Simulation summary

When CoNiAl<sub>2</sub> (P4/mmm) is calculated with LDA, the lowest Γ-point phonon frequency excluding acoustic modes (imaginary reported as negative) is 190.4 1/cm. We ran PBE on Li<sub>2</sub>CaMgP<sub>2</sub>O<sub>8</sub> (P-3) and found that its lowest Γ-point phonon frequency excluding acoustic modes (imaginary reported as negative) is -54.58 1/cm. We ran PBE on ordered GaP<sub>0.25</sub>As<sub>0.75</sub> (R3m) and found that its lowest Γ-point phonon frequency excluding acoustic modes (imaginary reported as negative) is 52.03 1/cm. When MgZnH<sub>3</sub>F (Amm2) is calculated with PET-MAD-S 1.6 (machine-learned potential), the lowest Γ-point phonon frequency excluding acoustic modes (imaginary reported as negative) is 83.83 1/cm. We ran PBE on Cu<sub>3</sub>Ga<sub>2</sub>AlO<sub>6</sub> (C2/m) and found that its lowest Γ-point phonon frequency excluding acoustic modes (imaginary reported as negative) is 87.18 1/cm. When ordered Ge<sub>0.625</sub>Si<sub>0.375</sub> (P3m1) (-0.8% uniaxial strain along [11-20]) is calculated with GFN1-xTB (tight binding), the lowest Γ-point phonon frequency excluding acoustic modes (imaginary reported as negative) is 47.12 1/cm. When cristobalite-type germanium(IV) oxide (P4<sub>1</sub>2<sub>1</sub>2) is calculated with PBEsol, the lowest Γ-point phonon frequency excluding acoustic modes (imaginary reported as negative) is 69.83 1/cm. When a 2D sheet of ordered W<sub>0.5</sub>Mo<sub>0.5</sub>Te<sub>2</sub> is calculated with PBEsol, the lowest Γ-point phonon frequency excluding acoustic modes (imaginary reported as negative) is 74.36 1/cm. We ran PBEsol on CaAuAs (P6<sub>3</sub>/mmc) (+1% biaxial strain in the (10-10) plane) and found that its lowest Γ-point phonon frequency excluding acoustic modes (imaginary reported as negative) is -29.07 1/cm. We ran CHGNet 0.3.0 (machine-learned potential) on Cu3Au-type TaIr<sub>3</sub> (+2.25% biaxial strain in the (001) plane) and found that its lowest Γ-point phonon frequency excluding acoustic modes (imaginary reported as negative) is 37.84 1/cm. When PtCu<sub>2</sub> (P-3m1) is calculated with EAM (force field), the lowest Γ-point phonon frequency excluding acoustic modes (imaginary reported as negative) is 69.83 1/cm. We ran PET-OMat-S (machine-learned potential) on ZrMoN<sub>2</sub> (P-3m1) and found that its lowest Γ-point phonon frequency excluding acoustic modes (imaginary reported as negative) is 144.3 1/cm. We ran PBEsol on ordered InP<sub>0.5</sub>Sb<sub>0.5</sub> (P-4m2) and found that its lowest Γ-point phonon frequency excluding acoustic modes (imaginary reported as negative) is 44.20 1/cm. When ordered Hf<sub>0.5</sub>Ti<sub>0.5</sub>B (Pmc2<sub>1</sub>) is calculated with PET-MAD-S 1.6 (machine-learned potential), the lowest Γ-point phonon frequency excluding acoustic modes (imaginary reported as negative) is 133.2 1/cm. We ran MACE-MPA-0 (machine-learned potential) on ZnSiO3 (Cm) (remark: doubtful: it relaxed to a cell whose proportions differ from the given one's by over 8%) and found that its lowest Γ-point phonon frequency excluding acoustic modes (imaginary reported as negative) is 60.31 1/cm. When TiO2 (P3221) is calculated with PET-OMAD-S+D3(BJ) (machine-learned potential), the lowest Γ-point phonon frequency excluding acoustic modes (imaginary reported as negative) is 30.47 1/cm. When PdFe (P4/mmm) (on the lattice of NiFe) is calculated with PBE, the lowest Γ-point phonon frequency excluding acoustic modes (imaginary reported as negative) is 233.8 1/cm. We ran MACE-MPA-0 (machine-learned potential) on La<sub>4</sub>O<sub>3</sub>S<sub>3</sub> (P2/m) and found that its lowest Γ-point phonon frequency excluding acoustic modes (imaginary reported as negative) is -123.2 1/cm. We ran rigid-ion Morse (force field) on zirconium(IV) oxide (ZrO<sub>2</sub>) (P4<sub>2</sub>/nmc) (+4.5% shear strain between [001] and [100]) (remark: doubtful: this method may have relaxed the cell to another structure than the given one) and found that its lowest Γ-point phonon frequency excluding acoustic modes (imaginary reported as negative) is 177.3 1/cm. When Au<sub>2</sub>PdSn (P-6m2) is calculated with PBEsol, the lowest Γ-point phonon frequency excluding acoustic modes (imaginary reported as negative) is 87.34 1/cm. We ran PET-MAD-S 1.6 (machine-learned potential) on LaYPt<sub>4</sub>Sn<sub>4</sub> (P4mm) and found that its lowest Γ-point phonon frequency excluding acoustic modes (imaginary reported as negative) is -37.47 1/cm. When rock-salt NaCl (+2% uniaxial strain along [001], other dimensions held) is calculated with PBEsol, the lowest Γ-point phonon frequency excluding acoustic modes (imaginary reported as negative) is 143.2 1/cm. When Sc2BN3 (P-3m1) is calculated with LDA, the lowest Γ-point phonon frequency excluding acoustic modes (imaginary reported as negative) is -509.0 1/cm. We ran PET-OMat-S (machine-learned potential) on Y<sub>3</sub>Al<sub>2</sub>InN<sub>6</sub> (P31m) and found that its lowest Γ-point phonon frequency excluding acoustic modes (imaginary reported as negative) is 115.5 1/cm. We ran RPBE on β-tin Si (I41/amd) (+2.4% uniaxial strain along [110]) and found that its lowest Γ-point phonon frequency excluding acoustic modes (imaginary reported as negative) is 122.5 1/cm. When BaSn<sub>2</sub> (P-3m1) is calculated with PBEsol, the lowest Γ-point phonon frequency excluding acoustic modes (imaginary reported as negative) is 89.65 1/cm. We ran LDA on SnS<sub>2</sub>O<sub>6</sub> (Pa-3) and found that its lowest Γ-point phonon frequency excluding acoustic modes (imaginary reported as negative) is -45.48 1/cm. We ran MACE-MPA-0 (machine-learned potential) on skutterudite CeRu4P12 (external pressure of 4 GPa) and found that its lowest Γ-point phonon frequency excluding acoustic modes (imaginary reported as negative) is 90.02 1/cm. We ran PBE on Li<sub>2</sub>VNbO<sub>6</sub> (R-3) and found that its lowest Γ-point phonon frequency excluding acoustic modes (imaginary reported as negative) is -345.3 1/cm. When trigonal lithium metaniobate (-1.6% uniaxial strain along [0001]) is calculated with PBEsol, the lowest Γ-point phonon frequency excluding acoustic modes (imaginary reported as negative) is 147.4 1/cm, the average electronic part of the relative permittivity is 5.535, the mean long-wavelength refractive index is 2.353 and the birefringence Δn (n<sub>e</sub> − n<sub>o</sub>) is -0.049. When unstrained LiNbO3 (R3c) is measured, the electronic permittivity is 4.5 (single crystal, at 1060 nm, square of refractive index at 1.06 um) and the size of the birefringence is 0.09 (single crystal, at 589 nm). When unstrained LiNbO3 (trigonal, R3c) is measured, the refractive index is 2.286 (at 633 nm). When CeIr<sub>5</sub> (P6/mmm) is calculated with PBEsol, the lowest Γ-point phonon frequency excluding acoustic modes (imaginary reported as negative) is -27.59 1/cm. We ran PET-OMat-S (machine-learned potential) on ScBi<sub>2</sub>FeO<sub>6</sub> (R3) and found that its lowest Γ-point phonon frequency excluding acoustic modes (imaginary reported as negative) is 82.06 1/cm.